{"formula": "HfCu2", "sg": "P6/mmm", "case": "(11-20) surface", "xc": "DFT-r2SCAN", "surface energy [J/m2]": 2.18}
{"formula": "YAlSe3", "sg": "P21/c", "xc": "DFT-HSE06", "calculated least direct gap [eV]": 2.75, "calculated band gap with spin-orbit coupling [eV]": 2.67}
{"formula": "orthorhombic ScNiRh", "sg": "Imma", "xc": "DFT-r2SCAN", "bulk modulus [GPa]": 173}
{"formula": "orthorhombic NdGaTe2", "sg": "Pmc21", "case": "(010) surface", "xc": "r²SCAN+rVV10", "surface energy [J/m2]": 0.55}
{"formula": "orthorhombic BiTiNbO6", "sg": "Pna21", "case": "(110) surface", "xc": "r²SCAN+rVV10", "remark": "about 0.7 eV more on a face of like energy", "semilocal ionisation energy [eV]": 5.80, "semilocal electron affinity [eV]": 3.06}
{"formula": "PrInTe2", "sg": "R-3m", "case": "start: HSE06", "xc": "G0W0 from HSE06", "remark": "4f levels left out", "least direct gap by G0W0 from HSE06 [eV]": 1.71, "excess of the least direct gap over the band gap by G0W0 from HSE06 [eV]": 1.07}
{"formula": "Mg16Zn8PoSe15S8", "sg": "P1", "xc": "r²SCANh", "volume [Å³/atom]": 24.1}
{"formula": "monoclinic MgAl2SiN4", "sg": "Pc", "xc": "DFT-HSE06", "calculated band gap [eV]": 5.45}
{"formula": "macedonite (lead(II) titanate)", "xc": "the study of doping limits (r²SCAN+rVV10, against HSE06's band edges)", "p-type doping limit above the valence-band top [eV]": 0.25, "n-type doping limit below the conduction-band bottom [eV]": 0.36}
{"formula": "cubic Zr4Pd2O", "sg": "Fd-3m", "case": "(110) surface", "xc": "r²SCAN+rVV10", "surface energy [J/m2]": 2.10}
{"formula": "triclinic BaRhHf7O16", "sg": "P1", "case": "(1-20) surface", "xc": "DFT-r2SCAN", "surface energy [J/m2]": 1.12}
{"formula": "La3MgAlS7", "sg": "P63", "xc": "HSEsol", "net magnetic moment [μB/atom]": 0.00}